Simulation summary

monoclinic AlGaIrCa (space group C2/m)
functional: r2SCAN
imaginary part of the interband dielectric function at 3 eV: 9.1
imaginary part of the interband dielectric function at 5 eV: 4.8

Sc3IrPd2 (space group P4/mmm)
functional: r2SCAN
imaginary part of the interband dielectric function at 0.5 eV: 49
imaginary part of the interband dielectric function at 0.75 eV: 33
imaginary part of the interband dielectric function at 1 eV: 28
imaginary part of the interband dielectric function at 1.25 eV: 17
imaginary part of the interband dielectric function at 1.5 eV: 11
imaginary part of the interband dielectric function at 2 eV: 8.6